crystal  symmetry  case  functional  remark  result
MnIr$_5$Sn$_6$  P$\bar{6}$2m, #189  two dopants in close proximity  MS2  -  N(E) within ~0.4 eV of E$_F$ 0.491 states/eV per atom; near-E$_F$ spin polarization -11.97 %; total spin magnetic moment of the cell 7.342 μB; maximum local spin moment 3.745 μB
CdHg2Zn2Te5  C2  -  r²SCAN+D4  -  calculated bandgap energy 0.70 eV
Zr2AlSi2  C2/c  (010) surface, 10.4 Å film  GGA-PBEsol  -  γ$_{surf}$ 1.84 J m⁻²
MgIn$_3$Sn$_2$(010) surface  Cmmm, #65  14.3 Å slab  GGA-PBEsol  -  WF 4.18 eV
Pt$_2$Al$_3$  P$\bar{3}$m1, #164  Ta atom occupying a Pt lattice site (TaPt), 1 of 18 replaced  r²SCAN  -  N(E) within ~0.4 eV of E$_F$ 0.266 states/eV per atom
PrCoGe$_3$(100) surface  I4mm, #107  4.2 Å slab  PBEsol+SOC  doubtful  γ$_{surf}$ 1.24 J m⁻²
Mg$_{14}$NbBi  P$\bar{6}$m2, #187  neutral Mg vacancy defect (VMg) (next to 10 Mg and 2 Nb), calculated in a cell of 48 atoms  HSE  -  N(E) within ~0.4 eV of E$_F$ 0.410 states/eV per atom
Y$_3$Si$_2$  P4/mbm, #127  La atom occupying an Y lattice site (LaY) (4-fold site), 1 of 18 replaced  DFT-LDA  -  N(E) within ~0.4 eV of E$_F$ 0.855 states/eV per atom
NbMo$_5$CN$_5$  Pm, #6  -  r²SCAN+SOC  -  N(E) within ~0.4 eV of E$_F$ 0.430 states/eV per atom
Hf$_4$Zn$_5$GaAl$_6$  Cm, #8  pair in the far arrangement  r²SCAN  doubtful  binding energy E$_b$ of the defect pair (negative for attraction) 0.035 eV
TaPd$_6$Cu$_5$  Cmmm, #65  -  HSE  -  calculated bandgap energy 0.00 eV
PtNi2  -  (001) film, about 11 Å thick  HSE12s  doubtful: the cells may be in different spin or electronic states, so their differences needn't come from the stated change  N(E) within ~0.2 eV of E$_F$ 0.308 states/eV per atom; near-E$_F$ spin polarization -26.63 %; maximum local spin moment 1.447 μB
Zn$_3$SeTe$_2$  P6$_3$mc, #186  -  Stillinger-Weber (force field)  -  bulk modulus K 69 GPa
MgVRuCo  F$\bar{4}$3m, #216  neutral Ru vacancy defect (Va$_\text{Ru}$), vs. pure elements, 32 atoms/cell  MACE-MPA-0 (machine-learned potential)  -  E$_{form}$ 1.31 eV
Nb$_2$RhAu$_2$(010) surface  Immm, #71  8.0 Å slab  GGA-PBEsol  -  γ$_{surf}$ 2.34 J m⁻²
ScHf5N5  P-1  neutral Hf vacancy (site 3 of 3), 33-atom cell  r²SCAN  -  N(E) within ~0.4 eV of E$_F$ 0.299 states/eV per atom
Ta2Nb6Co  Immm  -  HSE  -  ΔH$_f$ 0.06 eV/atom
WMo8Pt3  P2/m  neutral Mo vacancy (site 4 of 5), 24-atom cell, from the pure elements  GGA-PBEsol  -  E$_{form}$ 2.71 eV
bcc niobium  -  -  rVV10  -  N(E) within ~0.4 eV of E$_F$ 1.457 states/eV per atom
NbVW$_2$  F$\bar{4}$3m, #216  Fe atom occupying a W lattice site (Fe$_\text{W}$) (next to 4 V and 4 W), x_Fe = 6.25%  r²SCAN  -  N(E) within ~0.4 eV of E$_F$ 0.780 states/eV per atom
ordered USi$_{0.5}$Ge$_{0.5}$O$_4$  I$\bar{4}$, #82  -  GGA-PBEsol  doubtful  calculated bandgap energy 0.00 eV
ordered LaAu$_2$Ga$_{1.5}$Al$_{0.5}$  C222, #21  Pd atom occupying an Au lattice site (PdAu) (site 2 of 3), 1 of 12 replaced  HISS  -  N(E) within ~0.4 eV of E$_F$ 0.391 states/eV per atom
layered LiRhO$_2$(11$\bar{2}$0) surface  R$\bar{3}$m, #166  4.6 Å slab  HSE  doubtful: the run may have ended in a false, metastable or unconverged electronic or spin state  calculated minimum direct band gap 0.387 eV
SrMgZn$_2$Ge$_2$(11$\bar{2}$0) surface  P$\bar{3}$m1, #164  8.6 Å slab  HSE  -  E$_{vac}$ − E$_{CBM}$ 3.14 eV
ordered Hf$_{0.25}$Zr$_{0.25}$Ti$_{0.5}$NiSi  Cm, #8  -  HSE  doubtful: it includes the strain energy of another functional's geometry  ΔH$_f$ -0.34 eV/atom
Fr$_2$RbLuF$_6$  Fm$\bar{3}$m, #225  -  vdW-DF2  doubtful  hole eff. mass (directional harmonic avg.) 6.827 mₑ
RbCd$_4$P$_2$As  R$\bar{3}$m, #166  -  SG4  -  single-crystal elastic constant C33 58.29 GPa; single-crystal elastic constant C44 19.92 GPa; Poisson's ratio from the Hill-averaged bulk and shear moduli 0.277
Rb2KRhF6  Fm-3m  (110) surface, 9.4 Å film  GGA-PBEsol  -  VBM depth below vacuum 4.48 eV
La$_2$FeAlO$_6$  C2/m, #12  Cd atom occupying a Fe lattice site (CdFe), 1 of 4 replaced  r²SCAN  not the ground state; doubtful  calculated largest spacing between adjacent energy levels near the Fermi level 0.502 eV
SnGe4C  I-4m2  (100) surface, 7.6 Å film, hydrogen-capped  HSE  doubtful  calculated bandgap energy 0.20 eV
FeCo$_2$Ni(110) surface  P4mm, #99  7.0 Å slab  HSE  doubtful: it includes the strain energy of another functional's geometry  γ$_{surf}$ 1.83 J m⁻²
Sc$_3$Pd$_2$In$_3$(10$\bar{1}$0) surface  P$\bar{6}$2m, #189  19.2 Å slab  r²SCAN+rVV10+SOC  -  N(E) within ~0.2 eV of E$_F$ 0.652 states/eV per atom